Calculated properties

We ran r2SCAN on LiHg<sub>3</sub> (P6<sub>3</sub>/mmc) and found that its reflectivity (450 nm) is 75 %, its reflectivity (550 nm) is 77 %, its reflectivity (633 nm) is 72 % and its reflectivity (650 nm) is 71 %.

When o'-P<sub>2</sub>O<sub>5</sub> (Pnma) is calculated with r2SCAN+rVV10, the energy above the convex hull is 0.0 meV/atom, the E<sub>coh</sub> per atom is 5.21 eV atom⁻¹ and the mass density is 2.98 g/cm^3. Experiment gives it a density of 2720 kg/m³ (layer form). Experiment gives P2O5 (phase not stated) a cohesive energy of 3385.8 kJ/mol (atomization enthalpy from thermochemical formation enthalpies).

When MgZnSi<sub>2</sub>O<sub>6</sub> (C2/c) is calculated with HSE06, the calculated lowest direct bandgap is 6.21 eV and the calculated band gap including spin-orbit coupling is 6.01 eV.

We ran r2SCAN+rVV10 on Cu3AsTe4 (Pmn21) and found that its electron occupation of the 5s subshell per tellurium atom is 1.8, its centre of gravity of the occupied Te 5s states with respect to the Fermi energy is -11.73 eV, its electron occupation of the 5p subshell per tellurium atom is 4.4 and its centre of gravity of the occupied Te 5p states with respect to the Fermi energy is -3.41 eV.